Simulation summary

Compound & Space group & Functional & Formation energy [eV per atom] \\
\hline
SSeSi & P2$_{1}$/c, #14 & DFT (r2SCAN) & -0.6 \\
Cu2BeI4 & I-42m & r2SCAN+rVV10 & -0.4 \\
AlCs$_{2}$F$_{6}$Li & P$\bar{3}$m1, #164 & DFT (r2SCAN) & -3.5 \\
PSb$_{3}$Sn$_{2}$Zn$_{2}$ & C2, #5 & r2SCAN+rVV10 & -0.1 \\
Y2MoO6 & I-42m & DFT (r2SCAN) & -3.1 \\
V3MoO6 & R3 & r2SCAN+U+rVV10 & -2.4 \\
B$_{2}$GaLi$_{3}$O$_{6}$ & P$\bar{1}$, #2 & DFT (r2SCAN) & -2.4 \\
Al$_{3}$MnPd$_{4}$ & R$\bar{3}$m, #166 & DFT (r2SCAN) & -0.8 \\
CoFe3(PO4)4 & Pm & r2SCAN+U & -2.1 \\
Al$_{8}$Fe$_{4}$Y & I4/mmm, #139 & DFT (r2SCAN) & -0.4 \\
Hf$_{2}$N$_{4}$Zr & Cmcm, #63 & DFT (r2SCAN) & -1.9 \\
rosiaite-type strontium metaantimonate & - & r2SCANh & -2.1 \\